First-principles data

crystal; symmetry; functional; result; expt.
Co2O3; Pbcn; r2SCAN+U shifted to the HSE06 gap; "refractive index at long wavelengths 2.71; electronic permittivity 7.34; refractive index at 589 nm 2.88; birefringence at long wavelengths 0.063; birefringence at 589 nm 0.076; Abbe number 13"; -
RbScPuBr6; P-31c; r2SCAN+rVV10 shifted to the HSE06 gap; "refractive index at long wavelengths 2.22; electronic permittivity 4.95; refractive index at 589 nm 1.80; birefringence at long wavelengths 0.967; birefringence at 589 nm 0.386; onset of direct absorption at 1 per μm 0.84 eV"; -
CeMnCl6; C2/m; r2SCAN+U+rVV10 shifted to the HSE06 gap; "refractive index at long wavelengths 2.00; electronic permittivity 3.99; refractive index at 589 nm 2.44; birefringence at long wavelengths 0.185; birefringence at 589 nm 0.897; onset of direct absorption at 1 per μm 2.09 eV"; -
CsKCdF4; I4mm; r2SCAN shifted to the HSE06 gap; "refractive index at long wavelengths 1.49; electronic permittivity 2.21; refractive index at 589 nm 1.50; birefringence at long wavelengths 0.006; birefringence at 589 nm 0.006; Abbe number 75"; -
GaCrTeO6; P42nm; r2SCAN+U shifted to the HSE06 gap; "refractive index at long wavelengths 2.02; electronic permittivity 4.09; refractive index at 589 nm 2.07; birefringence at long wavelengths 0.122; birefringence at 589 nm 0.127; Abbe number 34"; -
Ba5Sb4; Cmce; r2SCAN+rVV10 shifted to the HSE06 gap; "refractive index at long wavelengths 3.09; electronic permittivity 9.57; refractive index at 589 nm 4.27; birefringence at long wavelengths 0.039; birefringence at 589 nm 0.551; onset of direct absorption at 1 per μm 1.20 eV"; -
GdCoH6; R-3m; r2SCAN shifted to the HSE06 gap; "refractive index at long wavelengths 2.47; electronic permittivity 6.12; refractive index at 589 nm 2.60; birefringence at long wavelengths 0.067; birefringence at 589 nm 0.084; Abbe number 16"; -
Bi6FeTi4O18; Fmm2; r2SCAN+U shifted to the HSE06 gap; "refractive index at long wavelengths 2.42; electronic permittivity 5.84; refractive index at 589 nm 2.54; birefringence at long wavelengths 0.119; birefringence at 589 nm 0.127; onset of direct absorption at 1 per μm 2.54 eV"; -
AuAsS; Pca21; r2SCAN+rVV10 shifted to the HSE06 gap; "refractive index at long wavelengths 3.74; electronic permittivity 14.0; refractive index at 589 nm 4.86; birefringence at long wavelengths 1.041; birefringence at 589 nm 2.125; onset of direct absorption at 1 per μm 1.20 eV"; -
Na2Mg2NiH6; Pnma; r2SCAN shifted to the HSE06 gap; "refractive index at long wavelengths 2.10; electronic permittivity 4.40; refractive index at 589 nm 2.27; birefringence at long wavelengths 0.225; birefringence at 589 nm 0.337; onset of direct absorption at 1 per μm 2.92 eV"; -
Ag5(AsO4)F2; Amm2; r2SCAN shifted to the HSE06 gap; "refractive index at long wavelengths 2.05; electronic permittivity 4.21; refractive index at 589 nm 2.20; birefringence at long wavelengths 0.035; birefringence at 589 nm 0.031; onset of direct absorption at 1 per μm 2.18 eV"; -
AgSO4; I-4; r2SCAN shifted to the HSE06 gap; "refractive index at long wavelengths 2.13; electronic permittivity 4.52; refractive index at 589 nm 4.20; birefringence at long wavelengths 0.368; birefringence at 589 nm 1.415; onset of direct absorption at 1 per μm 2.08 eV"; -
CuHgSBr; Pbam; r2SCAN shifted to the HSE06 gap; "refractive index at long wavelengths 2.49; electronic permittivity 6.18; refractive index at 589 nm 2.76; birefringence at long wavelengths 0.302; birefringence at 589 nm 0.508; onset of direct absorption at 1 per μm 1.85 eV"; -
SrAsO3; P1; r2SCAN shifted to the HSE06 gap; "refractive index at long wavelengths 1.74; electronic permittivity 3.03; refractive index at 589 nm 1.77; birefringence at long wavelengths 0.053; birefringence at 589 nm 0.057; Abbe number 39"; -
TlFe2AuCl8; P-1; r2SCAN+U+rVV10 shifted to the HSE06 gap; "refractive index at long wavelengths 1.95; electronic permittivity 3.81; refractive index at 589 nm 2.05; birefringence at long wavelengths 0.123; birefringence at 589 nm 0.148; Abbe number 10"; -
KCoBr2F; P21/m; r2SCAN+U+rVV10 shifted to the HSE06 gap; "refractive index at long wavelengths 1.78; electronic permittivity 3.18; refractive index at 589 nm 1.82; birefringence at long wavelengths 0.085; birefringence at 589 nm 0.097; Abbe number 31"; -
PmTb4N5; I4/m; r2SCAN shifted to the HSE06 gap; "refractive index at long wavelengths 3.27; electronic permittivity 10.7; refractive index at 589 nm 2.84; birefringence at long wavelengths 0.007; birefringence at 589 nm 0.011; onset of direct absorption at 1 per μm 1.04 eV"; -
MgGaAlTe4; I-4; r2SCAN+rVV10 shifted to the HSE06 gap; "refractive index at long wavelengths 2.68; electronic permittivity 7.17; refractive index at 589 nm 2.98; birefringence at long wavelengths 0.026; birefringence at 589 nm 0.060; onset of direct absorption at 1 per μm 2.59 eV"; -
Rb2UO2I4; C2/m; r2SCAN shifted to the HSE06 gap + SOC; "refractive index at long wavelengths 1.91; electronic permittivity 3.66; refractive index at 589 nm 2.09; birefringence at long wavelengths 0.199; birefringence at 589 nm 0.419; onset of direct absorption at 1 per μm 2.27 eV"; -
garnet-type Mn3Cr2Ge3O12; -; r2SCAN+U shifted to the HSE06 gap; "refractive index at long wavelengths 1.94; electronic permittivity 3.77; refractive index at 589 nm 1.98; Abbe number 36; onset of direct absorption at 1 per μm 4.55 eV; computed onset above band gap 0.90 eV"; -
Ac2MnFeO6; Cmmm; r2SCAN+U shifted to the HSE06 gap; "refractive index at long wavelengths 2.27; electronic permittivity 5.14; refractive index at 589 nm 2.38; birefringence at long wavelengths 0.057; birefringence at 589 nm 0.058; onset of direct absorption at 1 per μm 2.67 eV"; -
Mg3TiO2(BO3)2; Pmc21; r2SCAN shifted to the HSE06 gap; "refractive index at long wavelengths 1.81; electronic permittivity 3.27; refractive index at 589 nm 1.84; birefringence at long wavelengths 0.079; birefringence at 589 nm 0.094; Abbe number 33"; Mg3TiO2(BO3)2 (warwickite, Pnma): refractive index = 1.806 (at 589 nm, least principal value)
Bi2IrSe4Cl; C2/m; r2SCAN+rVV10 shifted to the HSE06 gap; "refractive index at long wavelengths 3.68; electronic permittivity 13.5; refractive index at 589 nm 4.53; birefringence at long wavelengths 0.523; birefringence at 589 nm 1.214; onset of direct absorption at 1 per μm 1.40 eV"; -
Mn2Ti3Sn(PO4)6; R3; r2SCAN+U shifted to the HSE06 gap; "refractive index at long wavelengths 1.80; electronic permittivity 3.24; refractive index at 589 nm 1.69; birefringence at long wavelengths 0.169; birefringence at 589 nm 0.189; onset of direct absorption at 1 per μm 1.62 eV"; -